Calculated properties

* NaSr2Ta3O9 (P-3m1), neutral Na-on-Sr antisite, 30-atom cell: PBEsol N(E) within ~0.4 eV of EF 0.171 states/eV per atom
* WMoS3Te (Cm), sheet, 1 layer: LDA (remark: doubtful: it includes the strain energy of another functional's geometry) enthalpy of formation -0.8 eV per atom
* LaAuGaAl2(100) surface (Imm2), 8.6 Å thick: HSE06 N(E) within ~0.2 eV of EF 0.437 states/eV per atom
* TaNb2MoAs4 (P1): PET-MAD-S 1.6 (machine-learned potential) shear sound speed (polycrystalline) 3.160 km/s, elastic Debye temperature θD 405.3 K
* HfAgGe2 (P4/nmm), Sn on the Ge site (SnGe) (next to 4 Ge and 4 Hf), 1 out of 16: HISS N(E) within ~0.4 eV of EF 0.320 states/eV per atom
* YAu4 (C2/m), Cd on the Au site (CdAu), 1 out of 24: PBEsol substitution energy E_sub 0.2 eV
* BaZnTiSe4(100) surface (P4/nbm), 12.2 Å thick: HSE06 EA 3.7 eV
* ZrTi5C6 (P4/mmm), neutral Zr monovacancy (VZr), 48-atom simulation cell: HISS N(E) within ~0.4 eV of EF 0.128 states/eV per atom
* Sc6Zr2Ag, (10-10) film, around 15 Å in thickness, indices relative to the ordered structure's axes: r2SCAN work function 3.6 eV
* Au4In3Sn2Sb (P3m1), neutral antisite Sn on the Au sublattice (SnAu) (next to 1 Au, 1 In and 6 Sn), 30-atom host supercell, chemical potentials taken from the elemental phases: MACE-MPA-0 (machine-learned potential) formation enthalpy 0.7 eV
* Y8Si3Te3Se (R-3m), neutral interstitial Se (Se_i), 30-atom host supercell, chemical potentials taken from the elemental phases: HSE06 (remark: doubtful: it includes the strain energy of another functional's geometry) formation enthalpy -4.9 eV
* TaMoNiAl (F-43m), (110) surface, 4.3 Å film: HISS (remark: doubtful: it includes the strain energy of another functional's geometry) surface energy 2.3 J/m^2
* Zr2Pd2Ag2InAl (P-4m2), neutral In monovacancy (VIn), 32-atom host supercell, chemical potentials taken from the elemental phases: SCAN+rVV10 (remark: doubtful: it includes the strain energy of another functional's geometry) formation enthalpy 3.0 eV
* In2Sb3GaTe9 (Cm): rev-vdW-DF2 enthalpy of formation -0.2 eV per atom
* La2Pd3NiGa2 (P3m1), neutral Ga-on-Pd antisite (site 1 of 3), 32-atom cell: HSE06 N(E) within ~0.4 eV of EF 0.504 states/eV per atom
* MgZn2S3 (Pmn2_1), Sb on the S site (SbS) (next to 1 Mg and 3 Zn), 1 out of 12: DD-r²SCANH (remark: doubtful) total magnetic moment per cell 0.499 μB, highest spin magnetic moment among all atomic sites 0.245 μB